DFT results

According to LDA, Sr2CAs2ClBr (#8) (-1.5% axial strain in the [010] direction) has a theoretical smallest direct gap of 1.403 eV.
According to HSE06, SnGeSi4 (#156) (+1.6% axial strain in the [0001] direction) (remark: doubtful) has a theoretical smallest direct gap of 0.538 eV.
At the HSE06 level, Ge3HfO8 (#65) shows a theoretical smallest direct gap of 3.864 eV.
According to HSE06, SrGeP2O8 (C2/m) (+0.5% uniaxial strain along [010]) has a theoretical smallest direct gap of 6.606 eV.